Computed values

formula	space group	case	theory	remark	surface energy [J/m²]
Mo2P2O	R-3m	(0001) surface, 12.4 Å thick layer	r²SCAN	doubtful: it includes the strain energy of another functional's geometry	0.67
V2Nb3N5	Amm2	(010) surface, 14.3 Å thick layer	PET-OMAD-S (machine-learned potential)	-	3.00
Pt3Se2Te4	Cm	(010) surface, 6.0 Å film	SevenNet-l3i5 (machine-learned potential)	-	0.55
AgBiS2	R-3m	(11-20) surface, 8.3 Å film	PET-OMat-S+D3(BJ) (machine-learned potential)	-	0.38
SnMn3	P63/mmc	(0001) surface, 8.5 Å thick layer	vdW-DF-C09	doubtful: it includes the strain energy of another functional's geometry	2.22
wurtzite AlN	P63mc	(10-10) surface, 8.1 Å film	PET-OMAD-S (machine-learned potential)	-	2.23
NbYO4	P2/c	(001) surface, 5.3 Å thick layer	PBE	doubtful: it includes the strain energy of another functional's geometry	0.79
NiCo2Si6	I4/mmm	(101) surface, 11.1 Å thick layer	PBE	-	1.57
Pt2Si	Pnma	(010) surface, 7.3 Å film	PBE	doubtful: it includes the strain energy of another functional's geometry	1.43
AgHF2	R-3m	(11-20) surface, 9.3 Å thick layer	r²SCAN	doubtful: it includes the strain energy of another functional's geometry	0.26
B1 ZrN	-	(001) surface, 6.8 Å thick layer	optB86b-vdW	doubtful: it includes the strain energy of another functional's geometry	1.78
zinc-blende GaN	F-43m	(110) surface, 6.4 Å thick layer	PBEsol+D3	doubtful: it includes the strain energy of another functional's geometry	2.25
K2S3	Cmc21	(100) surface, 3.7 Å thick layer	PET-MAD-S 1.6 (machine-learned potential)	-	0.33
PbCdSSe	R3m	(11-20) surface, 8.5 Å film	BLYP	doubtful: it includes the strain energy of another functional's geometry	0.21
AlInN2	R3m	(11-20) surface, 8.3 Å thick layer	PBEsol	-	1.57
hcp Ir	P63/mmc	(11-20) surface, 6.9 Å thick layer	MEAM (force field)	-	2.97
TiSi	Cmmm	(010) surface, 12.6 Å film	PBE	-	1.14
NbTaHfC3	Imm2	(010) surface, 9.0 Å thick layer	PBEsol	-	1.75
Ba2N	R-3m	(11-20) surface, 4.0 Å thick layer	r2SCAN+D3(BJ)+SOC	doubtful: it includes the strain energy of another functional's geometry	0.28
AgW2	Fmmm	(001) surface, 20.8 Å thick layer	r2SCAN+rVV10	-	4.42
pyrite-type PtSb2	Pa-3	(001) surface, 9.7 Å film	PET-MAD-S 1.6 (machine-learned potential)	-	0.91
CdSiAs2	R3m	(11-20) surface, 6.2 Å thick layer	PET-OMat-S (machine-learned potential)	-	0.26
CuIrBeLi	F-43m	(110) surface, 3.9 Å thick layer	PBE	doubtful: it includes the strain energy of another functional's geometry	1.37
CuNi	P-6m2	(11-20) surface, 7.4 Å thick layer	MEAM (force field)	-	1.61